- monoclinic zirconia [P2_1/c, No. 14], nearest-neighbor Ga_Zr–Sc_Zr pair, charge -1, spin 1/2, about C1 symmetry, nucleus: Zr with 7 O at 2.05 to 2.27 Å, 3.68 Å from the atom with the most spin: HSE06 hybrid DFT (remark: this charge is never the stable one) ⁹¹Zr nuclear quadrupole coupling constant (NQCC) -24.6 MHz, EFG asymmetry parameter η 0.31, Voronoi spin population of the atom -0.001 electrons, N_d↑ − N_d↓ in the atom's PAW sphere -0.001 electrons